First-principles data

Calculations on Ni5ZnAl2 [Cmmm] with LDA (remark: doubtful: it includes the strain energy of another functional's geometry) yield an E_f of -0.50 eV per atom.

With optB88-vdW, we obtain for Ag3Sr [Pnma, no. 62] (remark: doubtful: it includes the strain energy of another functional's geometry) an E_f of -0.27 eV per atom.

With OFR2, we obtain for Cu3V [P4/mmm, no. 123] (remark: doubtful: it includes the strain energy of another functional's geometry) an E_f of 0.06 eV per atom.

Calculations on BeS4Te2Zn5 [P3m1, no. 156] with PET-MAD-S 1.6 (machine-learned potential) yield an E_f of -0.83 eV per atom.

Calculations on S4SiSr2 [P21/m, no. 11] with r²SCAN yield an E_f of -1.83 eV per atom.

Calculations on Re8V [I4/mmm, no. 139] with mBEEF (remark: doubtful: it includes the strain energy of another functional's geometry) yield an E_f of 0.15 eV per atom.

Calculations on C2CrHf4N3 [I4mm, no. 107] with HSE06 (remark: not the ground state; doubtful: it includes the strain energy of another functional's geometry) yield an E_f of -1.23 eV per atom.

With PET-OMAD-S (machine-learned potential), we obtain for ordered Mg0.5Zn0.5Ag [P4/mmm, no. 123] an E_f of -0.16 eV per atom.

With rev-vdW-DF2, we obtain for Br2O2PbSn [P4mm, no. 99] an E_f of -1.16 eV per atom.

Calculations on NpP [P-6m2, no. 187] with r²SCAN yield an E_f of -1.06 eV per atom.

Calculations on Mg6Mo [Fm-3m, no. 225] with PET-OMat-S (machine-learned potential) yield an E_f of 0.23 eV per atom.

Calculations on AsPRb2Si [Ima2, no. 46] with PET-OMAD-S (machine-learned potential) yield an E_f of -0.47 eV per atom.

With revTPSS, we obtain for Ge3SeTe2 [I4/mmm, no. 139] an E_f of -0.13 eV per atom.

Calculations on NaTe3 [C2/m, no. 12] with AM05 (remark: doubtful: it includes the strain energy of another functional's geometry) yield an E_f of -0.31 eV per atom. In experiments on NaTe3 (P-3c1), the formation enthalpy is -210.6 kJ/mol.

With PET-OMat-S (machine-learned potential), we obtain for In6Se3S2 [R-3m] an E_f of -0.42 eV per atom.

Calculations on ScFeAl2 [Cmcm] (spins ferromagnetic) with PBEsol yield an E_f of -0.39 eV per atom.